When Ca$_2$PbS$_3$ (space group No. 63) is calculated with r2SCAN+rVV10, the energy of the next band above the CBM at the same k-point, relative to the CBM is 0.01 eV, the minimum energy spacing between the highest and second-highest valence bands near the band edge is 0.00 eV, the minimum eigenvalue of the hole effective-mass tensor is 0.14 m0, the hole effective mass in the heaviest direction is 43.52 m0, the splitting between the spin-up and spin-down valence band maxima is 0.00 eV and the splitting between the top two valence bands at the VBM is 0.12 eV. When Na$_3$Li$_2$SbO$_5$ (space group No. 12) is calculated with DFT (r2SCAN), the energy of the next band above the CBM at the same k-point, relative to the CBM is 2.49 eV, the minimum energy spacing between the highest and second-highest valence bands near the band edge is 0.00 eV, the minimum eigenvalue of the hole effective-mass tensor is 2.24 m0, the hole effective mass in the heaviest direction is 28.24 m0, the splitting between the spin-up and spin-down valence band maxima is 0.00 eV and the splitting between the top two valence bands at the VBM is 0.17 eV. We ran r2SCAN+rVV10 on NaAgGaAlO4 (space group P3m1) and found that its energy of the next band above the CBM at the same k-point, relative to the CBM is 2.46 eV, its minimum energy spacing between the highest and second-highest valence bands near the band edge is 1.04 eV, its minimum eigenvalue of the hole effective-mass tensor is 1.91 m0, its splitting between the spin-up and spin-down valence band maxima is 0.00 eV and its splitting between the top two valence bands at the VBM is 1.53 eV. When NaHf(CN$_2$)N (space group No. 67) is calculated with DFT (r2SCAN), the energy of the next band above the CBM at the same k-point, relative to the CBM is 1.71 eV, the minimum energy spacing between the highest and second-highest valence bands near the band edge is 0.77 eV, the minimum eigenvalue of the hole effective-mass tensor is 0.31 m0, the hole effective mass in the heaviest direction is 6.62 m0, the splitting between the spin-up and spin-down valence band maxima is 0.00 eV and the splitting between the top two valence bands at the VBM is 0.86 eV. When Ca$_3$In$_2$Si$_3$O$_{12}$ garnet is calculated with DFT (r2SCAN), the energy of the next band above the CBM at the same k-point, relative to the CBM is 1.42 eV, the minimum energy spacing between the highest and second-highest valence bands near the band edge is 0.00 eV, the minimum eigenvalue of the hole effective-mass tensor is 14.04 m0, the hole effective mass in the heaviest direction is 14.04 m0, the splitting between the spin-up and spin-down valence band maxima is 0.00 eV and the splitting between the top two valence bands at the VBM is 0.01 eV. We ran DFT (r2SCAN) on SrAc$_2$H$_4$S$_2$ (space group No. 139) and found that its energy of the next band above the CBM at the same k-point, relative to the CBM is 2.55 eV, its minimum energy spacing between the highest and second-highest valence bands near the band edge is 0.83 eV, its minimum eigenvalue of the hole effective-mass tensor is 0.24 m0, its hole effective mass in the heaviest direction is 1.43 m0, its splitting between the spin-up and spin-down valence band maxima is 0.00 eV and its splitting between the top two valence bands at the VBM is 0.93 eV. We ran DFT (r2SCAN) on KAg$_2$SbS$_4$ (space group No. 121) and found that its energy of the next band above the CBM at the same k-point, relative to the CBM is 2.23 eV, its minimum energy spacing between the highest and second-highest valence bands near the band edge is 0.99 eV, its minimum eigenvalue of the hole effective-mass tensor is 0.59 m0, its hole effective mass in the heaviest direction is 0.97 m0, its splitting between the spin-up and spin-down valence band maxima is 0.00 eV and its splitting between the top two valence bands at the VBM is 1.15 eV. We ran DFT (r2SCAN) on LuCl3 (space group R-3c) and found that its energy of the next band above the CBM at the same k-point, relative to the CBM is 0.17 eV, its minimum energy spacing between the highest and second-highest valence bands near the band edge is 0.00 eV, its minimum eigenvalue of the hole effective-mass tensor is 1.38 m0, its hole effective mass in the heaviest direction is 3.06 m0, its splitting between the spin-up and spin-down valence band maxima is 0.00 eV and its splitting between the top two valence bands at the VBM is 0.06 eV. We ran r2SCAN+rVV10 on silver aluminum oxide (space group No. 33) and found that its energy of the next band above the CBM at the same k-point, relative to the CBM is 3.58 eV, its minimum energy spacing between the highest and second-highest valence bands near the band edge is 0.00 eV, its minimum eigenvalue of the hole effective-mass tensor is 1.96 m0, its hole effective mass in the heaviest direction is 6.84 m0, its splitting between the spin-up and spin-down valence band maxima is 0.00 eV and its splitting between the top two valence bands at the VBM is 0.00 eV. We ran DFT (r2SCAN) on NH4AlGeO4 (space group I-4) and found that its energy of the next band above the CBM at the same k-point, relative to the CBM is 4.12 eV, its minimum energy spacing between the highest and second-highest valence bands near the band edge is 0.00 eV, its minimum eigenvalue of the hole effective-mass tensor is 3.65 m0, its hole effective mass in the heaviest direction is 4.55 m0, its splitting between the spin-up and spin-down valence band maxima is 0.00 eV and its splitting between the top two valence bands at the VBM is 0.00 eV. When ZnIn$_2$SiN$_4$ (space group No. 7) is calculated with DFT (r2SCAN), the energy of the next band above the CBM at the same k-point, relative to the CBM is 2.54 eV, the minimum energy spacing between the highest and second-highest valence bands near the band edge is 0.02 eV, the minimum eigenvalue of the hole effective-mass tensor is 0.59 m0, the hole effective mass in the heaviest direction is 3.15 m0, the splitting between the spin-up and spin-down valence band maxima is 0.00 eV and the splitting between the top two valence bands at the VBM is 0.51 eV. We ran DFT (r2SCAN) on MgZn$_4$InAlO$_8$ (space group No. 6) and found that its energy of the next band above the CBM at the same k-point, relative to the CBM is 1.05 eV, its minimum energy spacing between the highest and second-highest valence bands near the band edge is 0.00 eV, its minimum eigenvalue of the hole effective-mass tensor is 1.30 m0, its splitting between the spin-up and spin-down valence band maxima is 0.00 eV and its splitting between the top two valence bands at the VBM is 0.02 eV. We ran DFT (r2SCAN) on Ra2PbTiO6 (space group P4mm) and found that its energy of the next band above the CBM at the same k-point, relative to the CBM is 2.81 eV, its minimum energy spacing between the highest and second-highest valence bands near the band edge is 0.26 eV, its minimum eigenvalue of the hole effective-mass tensor is 1.19 m0, its splitting between the spin-up and spin-down valence band maxima is 0.00 eV and its splitting between the top two valence bands at the VBM is 0.36 eV. When BaSi7P10 (space group P1) is calculated with DFT (r2SCAN), the energy of the next band above the CBM at the same k-point, relative to the CBM is 0.33 eV, the minimum energy spacing between the highest and second-highest valence bands near the band edge is 0.34 eV, the minimum eigenvalue of the hole effective-mass tensor is 0.75 m0, the hole effective mass in the heaviest direction is 5.55 m0, the splitting between the spin-up and spin-down valence band maxima is 0.00 eV and the splitting between the top two valence bands at the VBM is 0.61 eV.